DFT results

Formula; Case; Theory; Remark; Result
gaseous InMe2(dmae); name: (2-dimethylaminoethoxo)dimethylindium; ωB97M-V without VV10//ωB97X-D3(BJ); -; magnitude of the dipole moment 4.53 D
single gas-phase pair of neutral K and Hg atoms; lowest electronic state found, positive if the Hg end is positive; scalar-relativistic r2SCAN; -; "dipole at 0.7 Å internuclear separation -2.37 D; dipole at 0.8 Å internuclear separation -1.66 D; dipole at 0.9 Å internuclear separation -1.96 D; dipole at 1 Å internuclear separation -2.70 D; dipole at 1.1 Å internuclear separation -3.59 D; dipole at 1.2 Å internuclear separation -4.45 D"
gaseous GeBrI; name: bromoiodogermylene; ωB97M-V without VV10//ωB97X-D3(BJ); -; magnitude of the dipole moment 1.84 D
gaseous IrH(OH)Cl(CO)2; -; ωB97X-D3(BJ); -; permanent electric dipole moment (μ) 3.38 D
gaseous BCl(PH3); name: chloro(phosphine)boron; ωB97M-V without VV10//ωB97X-D3(BJ); a ground state's spin is unsure; magnitude of the dipole moment 0.93 D
gaseous [NbI5]2; -; PBE0-D3(BJ); -; "molecular dipole 0.00 D; E_HOMO -7.07 eV; calculated energy difference between the LUMO and the HOMO 2.63 eV; E_ZPVE 19.1 kJ/mol; standard molar entropy at 298 K 745 J/(mol K); calculated harmonic wavenumber of the strongest IR absorption band 244 cm^-1"
gaseous Fe(CO)5; name: pentacarbonyliron; ωB97M-V without VV10//ωB97X-D3(BJ); -; magnitude of the dipole moment 0.00 D
gaseous BCl2(NHEt); -; PBE0-D3(BJ); -; "molecular dipole 3.13 D; E_HOMO -7.92 eV; calculated energy difference between the LUMO and the HOMO 7.56 eV; E_ZPVE 239.0 kJ/mol; standard molar entropy at 298 K 366 J/(mol K); calculated harmonic wavenumber of the strongest IR absorption band 1549 cm^-1"